Formula; Symmetry; System; Theory; Remark; Result; experiment
Tl4C2TeSe; R3m; -; PBEsol; -; ΔHf 0.86 eV/atom; -
AlN; No. 216; external pressure of 3 GPa; PBE; -; "cell length a 4.379 Å; crystallographic density Dx 3.242 g/cm³; mean nearest-neighbor separation 1.896 Å"; "AlN (point group 6mm, P63mc) at ambient pressure: density = 3.26 g/cm³; AlN (zincblende, F-43m) at ambient pressure: a = 4.38 Å (298 K)"
ordered Ga0.5Al0.5P0.5Sb0.5; No. 25; biaxially strained by +1% in the (010) plane; PBEsol; without LO-TO splitting; highest Γ-point phonon frequency 391 cm^-1; -
zinc-blende SiC; -; biaxially strained by -2% in the (001) plane; MACE-MPA-0+D3(BJ) (machine-learned potential); -; "elastic strain energy 9.788 meV/atom; mean biaxial stress (tension positive) -7.767 GPa"; -
ordered CuIn0.5Ga0.5O2; No. 10; -; GW (G0W0@PBE); -; theoretical minimum direct band gap 1.778 eV; -
HgSiSb2; No. 160; external pressure of 3 GPa; PBE; -; electronic DOS in a window of about ±0.2 eV centered on the Fermi energy 0.363 states/eV per atom; -
rock-salt CaS; Fm-3m; at 6 GPa; PBEsol; -; theoretical minimum direct band gap 2.906 eV; CaS (Fm-3m) at ambient pressure: smallest direct gap = 5.3 eV
ThS; Fm-3m; -; rVV10; -; "C44 7.62 GPa; Poisson's ratio (Voigt–Reuss–Hill average) 0.367"; -
GaB5N3P3; No. 156; external pressure of 3 GPa; r2SCAN+D3(BJ); -; "cell length a 2.761 Å; lattice parameter c 17.27 Å; crystallographic density Dx 3.766 g/cm³; mean nearest-neighbor separation 1.732 Å; minimum first-shell coordination distance d_min of B 1.543 Å; d_max from B to its first coordination shell 1.890 Å"; -
ZrPdSn; F-43m; -; revPBE; -; bulk modulus K 114 GPa; -
InGaAlSb3; P3m1; -; PET-MAD-S 1.6+D3(BJ) (machine-learned potential); without LO-TO splitting; highest Γ-point phonon frequency 319 cm^-1; -
Ta2NbN3; No. 174; -; PET-OMat-S (machine-learned potential); -; wavenumber of the lowest-lying optical phonon at the Brillouin zone centre (negative if imaginary) 155.3 cm^-1; -